According to r2SCAN, cubic NaNbO3 (space group Pm-3m, no. 221) has an energy above hull (E_hull) of 33 meV per atom, a cohesion energy of 5.91 eV atom⁻¹ and a ρ of 4.42 g/cm³. Measurements on NaNbO3 (orthorhombic, Pbcm) find a density of 4.55 g/cm³.
According to r²SCAN+rVV10, hexagonal Rb6HgSe4 (space group P6_3mc, no. 186) has a B/G of 2.33, a vl of 2.70 km/s, a transverse acoustic velocity of 1.41 km/s, a mean sound speed of 1.58 km/s, a Debye temperature TD of 141 K and a lower limit of lattice thermal conductivity of 0.28 W/m-K.
At the r2SCAN level, monoclinic V4As3 (space group C2/m, no. 12) shows a reflectivity for light of wavelength 450 nm of 44 %, a reflectivity for light of wavelength 550 nm of 46 %, a reflectivity for light of wavelength 633 nm of 48 % and a reflectivity for light of wavelength 650 nm of 49 %.
According to r²SCAN+rVV10 shifted to the HSE06 gap, Cs2ReO2Cl4 (space group I4/mmm) has a refractive index in the long-wavelength limit of 1.90, a high-frequency dielectric constant of 3.60, a refractive index n (λ = 589 nm) of 2.00, a long-wavelength Δn of 0.098, a birefringence at 589 nm of 0.037 and an energy at which direct absorption first reaches 1 per micrometre of 2.54 eV.
At the r2SCAN level, orthorhombic Ga5Sn (space group Immm, no. 71) shows an unscreened plasma energy of the conduction electrons of 9.87 eV, a smallest principal value of unscreened ħω_p of 8.95 eV, a position of the lowest plasmon resonance of 13.70 eV, a −ε1/ε2 at 633 nm of 1.9, a solar absorptance at zero transmittance of 10 % and a daylight transmittance of a 10 nm film of 10 %.
According to r2SCAN, orthorhombic MgNb5Ru6 (space group Immm, no. 71) has a N(EF) of 0.67 per eV per atom.
According to r²SCAN+U, trigonal AgZnCrF6 (space group P-31c, no. 163) has a me* of 0.65 m0.
According to r²SCAN+U, Tl3BiNp2O9 (space group P-3m1) has a volume of 16.3 Å³/atom.
According to r2SCAN, rhombohedral Li4U3NpS8 (space group R-3m, no. 166) has a per-atom electron population of the occupied S(3p) states of 4.7 and an occupied S 3p band centre relative to EF of -4.10 eV.
At the HSE06 level, BaBi3Fe3TiO12 (space group R3) shows a computed band gap with SOC of 3.49 eV.
According to r2SCAN, monoclinic MnFe2Zn6 (space group C2/m, no. 12) has an elastic modulus c44 of 78.7 GPa, an elastic modulus c55 of 60.8 GPa, an elastic modulus c66 of 15.4 GPa, an elastic modulus c15 of -3.4 GPa, an elastic modulus c25 of -24.8 GPa and an elastic modulus c35 of 32.4 GPa.
At the r²SCAN+U level, cubic Sr2MgFeO6 (space group Fm-3m, no. 225) shows a modulus of rigidity of 85.0 GPa, an E-modulus of 212 GPa, a Poisson's ratio ν of 0.25, a ρ of 5.04 g/cm³, a hydrostatic bulk modulus of 140 GPa and a universal anisotropic index of 0.00.
According to r2SCAN, cubic Y3Co8 (space group Im-3m, no. 229) has a number of electrons outside the atoms per formula unit of 0.26.
At the r2SCAN level, trigonal Ir2PdZn6 (space group P-31m, no. 162) shows an unscreened plasma energy of the conduction electrons of 5.29 eV, a smallest principal value of unscreened ħω_p of 5.06 eV, a position of the lowest plasmon resonance of 14.19 eV, a −ε1/ε2 at 633 nm of 0.63, a solar absorptance at zero transmittance of 38 % and a daylight transmittance of a 10 nm film of 40 %.
At the r2SCAN level, trigonal UB12H12 (space group P31c, no. 159) shows a computed band gap Eg of 0.79 eV.
At the r2SCAN level, hexagonal Sc3PtGa2Al3 (space group P-62m, no. 189) shows a per-atom electron population of the occupied Ga(4p) states of 2.7, an occupied Ga 4p band centre relative to EF of -2.66 eV, a per-atom electron population of the occupied Al(3p) states of 2.3 and an occupied Al 3p band centre relative to EF of -3.69 eV.